crystal, symmetry, case, method, remark, result
Ti₄CN₃, "Amm2, #38", -, SevenNet-l3i5 (machine-learned potential), -, Voigt–Reuss–Hill shear modulus 123.2 GPa; VRH Young's modulus 318.2 GPa; polycrystalline Poisson's ratio ν (Hill average) 0.292; longitudinal sound velocity v_l (polycrystalline) 9.175 km s⁻¹; v_t (polycrystal) 4.973 km s⁻¹; Debye temperature from elastic constants 761.0 K
RuNO2F6, Cmmm, at 6 GPa, r2SCAN, -, total magnetic moment per atom 0.30 μB per atom
ordered CoGa₀.₅Al₀.₅, "P4/mmm, #123", -, HSE06, -, formation energy -0.29 eV per atom
ordered Hg₀.₂Zn₀.₈Te, "R3m, #160", -, PET-OMat-S (machine-learned potential), -, Voigt–Reuss–Hill shear modulus 18.27 GPa; VRH Young's modulus 47.55 GPa; c11 68.34 GPa; c12 27.48 GPa; c13 22.84 GPa; c33 75.61 GPa
ordered AlAs₀.₂Sb₀.₈, "R3m, #160", "uniaxial [11̄00] strain of +3%, laterally clamped", PET-OMat-S (machine-learned potential), without LO-TO splitting, highest-frequency Γ mode without LO–TO splitting 339 1/cm
Pd₂Sn₃, "P3̄m1, #164", fixed Pd₂Ga₃ cell, HSE06, without LO-TO splitting, highest-frequency Γ mode without LO–TO splitting 265 1/cm
ZrTiAu, "Imma, #74", -, PBEsol, -, B_0 144 GPa
NbCuZn, "Cmcm, #63", -, HSE06, -, density of states N(E) averaged over approximately E_F ± 0.2 eV 0.476 states/eV per atom
silicon, "Ia3̄, #206", "+3.6% shear, axes [001] and [110]", spline MEAM (force field), -, E_strain 6.472 meV atom⁻¹; shear stress σ_s 3.223 GPa
Rb₂NaRhF₆, "Fm3̄m, #225", fixed K₂NaRhF₆ cell, HSE06@PBE, -, theoretical minimum vertical band gap 4.443 eV
CsCl-type CoSi, Pm-3m, -1.5% biaxial strain in the (001) plane, r2SCAN, -, frequency of the lowest Γ-point optical mode (negative values denote imaginary frequencies) 296.0 1/cm
ordered Cd₀.₂Zn₀.₈Se₀.₂Te₀.₈, "Imm2, #44", -, r2SCAN, -, volume per atom 28.6 Å³ per atom